Simulation summary

La12Co5Bi [Immm] was studied in r2SCAN meta-GGA, where its net spin moment (with spin-orbit coupling) equals 0.23 μB per formula unit.